First-principles data

AuCu5 in Cmmm | DFT (r2SCAN) | density of states within about 0.4 eV of the Fermi energy: 0.277 states/eV per atom
zirconium hafnium selenide ZrHf<sub>2</sub>Se<sub>6</sub> in P-31m | rev-vdW-DF2 | calculated bandgap energy: 0.28 eV